DFT results

Crystal  Case  Functional  Remark  Result
tin at the coincidence interface joining Mo(110) to a graphene bilayer  one solute atom per 1.12 nm², matched at 16:22 surface cells, rotated by 6.2°, graphene strained by -0.1% and -2.6%  r2SCAN+rVV10  the same calculation in r2SCAN missed its lab check; an idealized interface, with no sites tried inside the graphene  Rice-Wang cohesion enhancement per segregant atom on the graphene fracture face (negative values indicate embrittlement) 3.96 eV; change in the work of separation per unit area with the solute on the graphene fracture surface 0.57 J/m2
Br at the Σ9 (114)[1-10] symmetric tilt grain boundary in bcc Mo  one solute atom per 0.84 nm²  RPBE  only its sign in r2SCAN was checked against measurements  Rice-Wang change in work of separation per solute atom, solute left in its as-cleaved position (negative if embrittling) -3.90 eV